the gas-phase dissociative electron attachment e⁻ + SnMe2(tBu) → SnMe2⁻ + tBu was studied in ωB97M-V//ωB97X-D3(BJ) (remark: not checked against measurements), where its thermochemical threshold energy at 0 K equals 0.56 eV. Within RPBE//rev-vdW-DF2, O2 adsorbed on N/Ti-terminated TiN(100) (remark: the same calculation in rev-vdW-DF2 missed its lab check on binding energies) is found to have a harmonic free energy of adsorption at 10 Pa (200 °C) of -1.15 eV, a harmonic free energy of adsorption at 10 Pa (300 °C) of -0.89 eV and a harmonic free energy of adsorption at 10 Pa (400 °C) of -0.64 eV. Within TASK on r2SCAN geometries, R3m-phase InGaZnO₄ doped on the In site at Sn/(Sn + In) = 11.1 at.% (1.4×10²¹ Sn atoms/cm³) (layered Ga/Zn ordering, periodically repeated neutral impurities, r2SCAN lattice of the pure host crystal, spin-orbit coupling not included) (remark: the same calculation in HSE06 missed its lab check) is found to have a Fermi level above the valence band edge of 3.718 eV, a rise of the absorption edge of 1.062 eV, an optical effective mass of the electrons of 0.482 m_e and a unscreened plasma energy of 1.98 eV. Si-alloyed polar Pca2₁ Hf₀.₅Zr₀.₅O₂ with Si on 6.25% of cation sites (Hf₁₅Zr₁₅Si₂O₆₄ SQS (one configuration), (111) film strained biaxially by -2%, collective polarization reversal with role reversal of polar and spacer layers) was studied in r2SCAN+rVV10 (remark: this method missed its lab check; the path passes a structure below both polar states; real films switch at far lower fields), where its intrinsic coercive field from the path's steepest slope (forward) equals 12.2 MV/cm and its intrinsic coercive field from the path's steepest slope (backward) equals 10.2 MV/cm. Within r2SCAN with semicore states, an O atom (bonded to 2 In and 2 Zn at 1.93 to 2.22 Å) in a-In–Ga–Zn–O with cation ratio In:Ga:Zn = 1:1:2 (undefected host, quenched structure no. 2) (remark: such values missed their lab check; a learned potential made the glass) is found to have a quadrupole coupling C_Q of ¹⁷O of -1.49 MHz. gaseous Mo(CO) (name: carbonylmolybdenum) was studied in binary-encounter-Bethe (BEB) theory on Hartree-Fock orbitals with an ωB97M-V threshold (remark: not checked against measurements; Hartree-Fock's electronic state may differ from DFT's), where its total electron-impact ionization cross section at 8 eV equals 0.227 Å², its total electron-impact ionization cross section at 10 eV equals 0.801 Å², its total electron-impact ionization cross section at 12 eV equals 1.58 Å², its total electron-impact ionization cross section at 15 eV equals 2.70 Å², its total electron-impact ionization cross section at 20 eV equals 4.50 Å² and its total electron-impact ionization cross section at 30 eV equals 6.82 Å². A Cl atom (bonded to Ge of the surface; one of 2 alike) of reacted Cl2 (split into 2 × Cl (on Ge)) on clean Ge(100)-p(2×2) with buckled dimers (0.78 nm⁻² coverage) was studied in PBEsol ΔSCF on r2SCAN+rVV10 geometries (remark: not checked against measurements; other products may be lower), where its core-level Cl 2p3/2 binding-energy shift (relative to Cl bonded to Cl in gaseous Cl2) equals -4.84 eV. Within rev-vdW-DF2, the sublimation 1/2 Zn2(S2CNEt2)4(s) → ZnC10H20N2S4(g) (molecular crystal, space group P21/c, Z = 2 in the primitive cell) (remark: this method missed its lab check on differences between like compounds; probably too high, as the crystal has no thermal expansion or disorder) is found to have a sublimation entropy at 298 K and 1 bar of 258 J/(mol K). Within hybrid DFT (HSE06), KAg2 (P63/mmc) (r2SCAN structure) is found to have a mean Fermi velocity of 9.86 ×10⁵ m/s. Within r2SCAN+rVV10//rev-vdW-DF2, the N₂H₄ + Br → NH₂NH + HBr reaction with all species adsorbed on W(110) (remark: not checked against measurements) is found to have a reaction energy (each species adsorbed separately) of 1.31 eV. Within PBE0-D3(BJ)//ωB97X-D3(BJ), the gas-phase dissociative electron attachment e⁻ + TiCp2Me → TiCpMe + Cp⁻ (remark: not checked against measurements) is found to have a thermochemical threshold energy at 0 K of 2.15 eV. Within DFT (PBEsol), randomly distributed substitutional Si on Ni sites in nickel disilicide (NiSi₂) (Fm3̄m, #225) (defect-to-lattice-site ratio 5.8:100, corresponding to 17% of the nickel positions) (remark: a cell changed shape, which a film might not allow) is found to have a typical distance from Ni to the nearest Ni of 3.75 Å, a typical distance from Ni to the nearest Si of 2.32 Å and a typical distance from Si to the nearest Si of 2.53 Å. H₃O⁺-assisted cleavage of the Nb–N bond in NbO(OH)₂-NHNbO(OH)₂ (a model cluster for the oxidized niobium nitride surface) by HF in water (explicit solvation by 3 extra waters, 1 molar etchant in preassociated form, bond from metal to entering group formed first) was studied in r2SCAN-D4/SMD//B3LYP-D4 (remark: this method missed its lab check; the change with temperature is unreliable; the metal has fewer neighbors than in many solids, so may react far more easily than its film; the metal may hold too few waters; ωB97M-V's barriers on metals are below measured ones; forms with a further bridge, which can be much lower, were left out), where its log10 of the Eyring rate per bond in s⁻¹ (80 °C, 1 mol/L of preassociated etchant) equals 6.9. Within LAK + Boltzmann transport, hcp Ru(0001) with one surface Ru vacancy per cell (surface cell area 101 Å²) (remark: the same calculation in r2SCAN missed its lab check) is found to have a diffuseness 1 - p of electron scattering (share of drift momentum lost, 0 if specular) of 0.528, an added resistivity times thickness per surface of a thick film of 3.79 μΩ cm nm, a diffuse-scattering cross-section per defect of 49.9 Å² and a rise in resistivity times thickness over the clean surface's, scaled to one defect per nm² of 3.58 μΩ cm nm. The etch reaction SnO2(s) + 4 CH3COOH(g) → Sn(CH3COO)4(g) + 2 H2O(g) of bulk SnO₂ crystal (P42/mnm) was studied in r2SCAN+rVV10, where its overall reaction energy per atom removed equals 0.17 eV. The reaction [C2H3O2]* + MoO2Br2 → Br* + [C2H3O2]MoO2Br* at a full inhibitor layer of acetic acid (bound by AcOH + OH* → C2H3O2* + H2O; 5.4 per nm²) on a-Al₂O₃ with an OH site density of 7.2 sites/nm² (surface cell area 1.11 nm²) was studied in HSE06-D3(BJ)//r2SCAN+rVV10 (remark: not checked against measurements; from a constrained structure, not a true saddle; one patch of a glass that a learned potential made; the reference layer relaxed to a lower form; the slab has a lower form), where its transition-state energy (relative to the separated reactants) equals 0.41 eV and its activation barrier (from the adsorbed state) equals 1.41 eV.